Task: estimate the HSE06 on r2SCAN geometries result for interstitial W at the perfect screw dislocation in Si (space group Fd-3m) (Burgers vector 1/2⟨110⟩, line along ⟨110⟩, core structure: glide set, reconstructed with a double period, one defect per 15.4 Å of line) (remark: not checked against measurements).
Answer: most stable charge state (at the core, Fermi level at mid-gap) 0.00 e, most stable charge state (in the bulk, Fermi level at mid-gap) 0.00 e, transition level above the bulk valence band (0/-2, at the core) 0.92 eV and transition level above the bulk valence band (+1/0, in the bulk) 0.37 eV

Q: What does HSE06 on r2SCAN geometries give for an extra W atom in fluorosilicate glass (SiOF) with 7% F (Fermi level at mid-gap) (remark: not checked against measurements; the glass is a bond-switching model; no lower charge was tried)?
A: The most stable charge state is 1 e.

Task: estimate the DD-PBE0 on r2SCAN geometries result for an excess Rh atom in non-crystalline AlN (E_F − E_VBM = E_g/2) (remark: not checked against measurements; a learned potential made the glass; no lower charge was tried).
Answer: most stable charge state 0.00 e

Task: estimate the HSE06 on r2SCAN geometries result for an excess Be atom dissolved in porous OSG (SiCOH) at two methyl groups per three Si (E_F − E_VBM = E_g/2) (remark: not checked against measurements; the glass is a bond-switching model; no lower charge was tried).
Answer: most stable charge state 0.00 e

Task: estimate the DD-PBE0 on r2SCAN geometries result for an excess Mg atom in non-crystalline Nb2O5 (E_F − E_VBM = E_g/2) (remark: not checked against measurements; a learned potential made the glass).
Answer: most stable charge state 2 e

Q: What does DD-PBE0 on r2SCAN geometries give for an excess Ag atom in non-crystalline AlN (E_F − E_VBM = E_g/2) (remark: not checked against measurements; a learned potential made the glass)?
A: The most stable charge state is 1 e.

Q: What does HSE06 on r2SCAN geometries give for Cu interstitial at the In-core 90° Shockley partial dislocation in InP (space group F-43m, no. 216) (Burgers vector 1/6⟨112⟩, line along ⟨110⟩, glide plane (111), core structure: glide set, with the double-period reconstruction, one defect per 16.7 Å of line) (remark: not checked against measurements)?
A: The most stable charge state (at the core, Fermi level 64% of the way up the gap) is 1 e and the most stable charge state (in the bulk, Fermi level 64% of the way up the gap) is 1 e.

Task: estimate the r2SCAN+rVV10 on r2SCAN geometries result for an interstitial Rh atom in organosilicate glass (SiCOH) with one methyl per three Si atoms (E_F − E_VBM = E_g/2) (remark: not checked against measurements; the glass is a bond-switching model).
Answer: most stable charge state 0.00 e

Task: estimate the PBEsol on r2SCAN geometries result for an excess Mg atom in non-crystalline Y2O3 (E_F − E_VBM = E_g/2) (remark: not checked against measurements; a learned potential made the glass).
Answer: most stable charge state 2 e

Q: What does DFT (r2SCAN) give for an excess Ta atom in non-crystalline In2O3 (E_F − E_VBM = E_g/2) (remark: not checked against measurements; a learned potential made the glass; the cell was lower at charge +3 and +4, which isn't counted)?
A: The most stable charge state is 5 e.

Q: What does r2SCAN+rVV10 on r2SCAN geometries give for an excess Mn atom in non-crystalline Al2O3 (E_F − E_VBM = E_g/2) (remark: not checked against measurements; a learned potential made the glass)?
A: The most stable charge state is 2 e.

Q: What does PBEsol on r2SCAN geometries give for an excess Co atom in non-crystalline MgSiO3 (E_F − E_VBM = E_g/2) (remark: not checked against measurements; a learned potential made the glass)?
A: The most stable charge state is 1 e.

Task: estimate the HSE06 on r2SCAN geometries result for Be replacing Ga at a mixed edge–screw threading dislocation with an a+c Burgers vector in GaN (space group P6_3mc, no. 186) (Burgers vector b = 1/3⟨11-23⟩, ξ ∥ [0001], glide plane (1-100), most stable core structure found, defect spacing of 10.4 Å along the dislocation line) (remark: not checked against measurements).
Answer: most stable charge state (at the core, Fermi level at mid-gap) -1 e, most stable charge state (in the bulk, Fermi level at mid-gap) -1 e, transition level above the bulk valence band (0/-1, at the core) 1.26 eV and transition level above the bulk valence band (0/-1, in the bulk) 0.39 eV

Task: estimate the DD-PBE0 on r2SCAN geometries result for an excess Co atom in non-crystalline Zn2SiO4 (E_F − E_VBM = E_g/2) (remark: not checked against measurements; a learned potential made the glass).
Answer: most stable charge state 2 e

Q: What does DD-PBE0 on r2SCAN geometries give for a single Rh interstitial in amorphous sp² BN (E_F − E_VBM = E_g/2) (remark: not checked against measurements; the glass is a bond-switching model; no lower charge was tried; the guest binds to a flaw of the glass in some cells)?
A: The most stable charge state is 0.00 e.

Task: estimate the DD-PBE0 on r2SCAN geometries result for a-SiOC with 9% C and no H, with a single Ir interstitial (E_F − E_VBM = E_g/2) (remark: not checked against measurements; the glass is a bond-switching model).
Answer: most stable charge state 1 e